DFT results

Formula  Symmetry  System  Method  Remark  Result
FePt2Ni  I-4m2  (100) surface, 5.6 Å film  HSE06  -  density of electronic states g(E) within roughly 0.2 eV on either side of the Fermi level 0.335 states/eV per atom; largest on-site spin moment 3.649 μB
Mg-Ti-Cu compound MgTiCu4  F-43m  Ti-site Hf (HfTi), substituted fraction x = 1/4  TM  -  density of electronic states g(E) within roughly 0.4 eV on either side of the Fermi level 0.607 states/eV per atom
Co2Al5  P63/mmc  Ir substituting for Co (12-fold site), 1 in 8  r2SCAN+rVV10  -  substitution energy -1.30 eV
Ca2Ir4ZnP3 (calcium iridium zinc phosphide)  P-4m2  neutral Ir vacancy (VIr) (site 2 of 3), periodic cell with 30 atoms  r2SCAN+D3(BJ)  -  density of electronic states g(E) within roughly 0.4 eV on either side of the Fermi level 0.399 states/eV per atom
La-Y-Ir-Ga compound LaYIrGa  Amm2  (010) slab, 10.4 Å slab  HISS  -  theoretical electronic band gap 0.00 eV
SrAuSi (strontium gold silicide)  P-6m2  Au-site Cd (CdAu), substituted fraction x = 1/8  LDA  -  density of electronic states g(E) within roughly 0.4 eV on either side of the Fermi level 0.534 states/eV per atom
ZnHg6Se3Te4  Cm  neutral Se self-interstitial (Se_i), vs. pure elements, 42 atoms/cell  LDA  doubtful: it includes the strain energy of another functional's geometry  E_f 1.02 eV
YNiAu  P21/c  -  PBEsol  -  density of electronic states g(E) within roughly 0.4 eV on either side of the Fermi level 0.658 states/eV per atom; G_H 36.07 GPa; polycrystalline Young's modulus (Hill) 98.25 GPa; Poisson's ratio ν_H in the Hill approximation 0.362; polycrystalline longitudinal sound velocity 3.982 km/s; polycrystalline shear wave velocity 1.853 km/s
HgRbF2Br  P21/m  -  HSE06  -  theoretical electronic band gap 3.85 eV
Pd9Ni2Te (palladium nickel telluride)  P4/mmm  neutral Te-on-Pd antisite defect (TePd) (site 4 of 4), vs. pure elements, 24 atoms/cell  MACE-MPA-0 (machine-learned potential)  -  E_f -0.70 eV
VN  I41md  (110) surface, 7.5 Å film  r2SCAN  -  average nearest-neighbor distance 1.996 Å; distance between the top and bottom atomic planes of the slab 6.612 Å; shortest nearest-neighbor distance 1.931 Å
In-Au-Pd-Sn compound In3Au3PdSn2  P3m1  Sn-site As (AsSn) (10-fold site), substituted fraction x = 1/8  r2SCAN  -  substitution energy 0.56 eV
V2CrS6  P-1  In substituting for Cr, 1 in 4  rVV10  doubtful  substitution energy 1.47 eV
Zr-In compound Zr5In  P-62m  -  mBEEF  -  density of electronic states g(E) within roughly 0.4 eV on either side of the Fermi level 0.962 states/eV per atom
Ba3SrNb2O9 (barium strontium niobium oxide)  P-3m1  Ba-site Lu (LuBa) (12-fold site), substituted fraction x = 1/9  HSE06  doubtful: it includes the strain energy of another functional's geometry  substitution energy 2.02 eV
2H-NbS2  -  Nb-site vanadium, substituted fraction x = 1/8  r2SCAN+D3(BJ)  doubtful  net spin magnetic moment per cell 6.582 μB